DFT results

We ran r²SCAN on F5ScZn (C2/c) and found that its energy above hull (E_hull) is 63 meV per atom, its cohesive energy per atom is 4.89 eV per atom and its density is 3.63 g cm⁻³.
We ran r2SCAN + SOC on C14H8N6S2 (P-1) and found that its valence-band spin splitting Δ_v is 0.00 meV, its linear spin-splitting coefficient for holes is 0.00 eV Å, its conduction-band spin splitting is 0.00 meV and its linear spin-splitting coefficient of the conduction band is 0.00 eV Å.
When C4H6N8O4 (Fdd2) is calculated with HSE, the calculated smallest valence-to-conduction band separation at the same k-point is 4.58 eV and the calculated band gap in the presence of spin-orbit coupling is 4.53 eV.
We ran r2SCAN+U on LuCo(CO3)2 (R-3) and found that its energy above hull (E_hull) is 142 meV per atom and its density is 5.48 g cm⁻³.